Simulation summary

- m-HfO2, Au_Hf, net magnetization 1 μB (q = -2), 0 μB (q = -3): HSE06 (remark: it has rearranged away from the named sites; the carrier changes its orbital on the way; one vibration describes it poorly; such barriers missed their lab check, and real ones can be far lower) Eb,n (classical, CC diagram, q = -2 before capture) 0.17 eV, electron capture barrier from Marcus theory (initial charge state -2) 0.01 eV
- Si, Pt_Si-Zn_Si complex, net magnetization 0 μB (q = 0), 1 μB (q = -1): HSE06 (remark: from an extrapolated curve; such barriers missed their lab check, and real ones can be far lower) Eb,n (classical, CC diagram, q = 0 before capture) 0.01 eV
- alpha-quartz SiO2 (space group P3221), interstitial Na, net spin 1 μB at charge 0 and 0 μB at charge -1, in a metastable form at charge 0: HISS (remark: one charge is never the lowest (negative U); such barriers missed their lab check, and real ones can be far lower) Eb,n (classical, CC diagram, q = 0 before capture) 0.01 eV, electron capture barrier from Marcus theory (initial charge state 0) 0.00 eV, Marcus barrier for hole capture in charge state -1 1.11 eV
- beta-Si3N4 (space group P63/m), As_N, N site with 3 Si ligands, mean bond length 1.74 Å, net spin moment 1 μB when the charge is -1 and 0 μB when it is -2, metastable geometry at charge -2: HISS (remark: one charge is never the lowest (negative U); such barriers missed their lab check, and real ones can be far lower) Eb,n (classical, CC diagram, q = -1 before capture) 0.13 eV, electron capture barrier from Marcus theory (initial charge state -1) 0.13 eV, Marcus barrier for hole capture in charge state -2 2.38 eV